Simulation summary

formula; space group; method; remark; ΔH_f [eV atom⁻¹]
Pr2HfN2S2; I4/mmm; GGA-PBEsol; -; -1.89
Cd2SiO4; Pbam; GGA-PBEsol; -; -1.76
Ti3GaN2; P6_3/mmc; optB88-vdW; doubtful: it includes the strain energy of another functional's geometry; -1.67
Ba2CaSe2F2; P-4m2; HSE; -; -2.94
C16H22Se8; P-1; LDA; doubtful: it includes the strain energy of another functional's geometry; 0.08
CsSiN; P4/nmm; r²SCAN; -; 0.02
ZrAuSb; Pnma; GGA-PBEsol; -; -0.47
Zr4MoGa; P4/mcc; MACE-MPA-0 (machine-learned potential); -; -0.19
Cs2PbF2I4; I4/mmm; r²SCAN; -; -1.58
TiRu5Al4; P4/mmm; WC; doubtful: it includes the strain energy of another functional's geometry; -0.66
Ti2MoAl; P4/mmm; r²SCAN; -; -0.37
HfV3Mo2Ge4; Amm2; PET-OMat-S (machine-learned potential); -; -0.24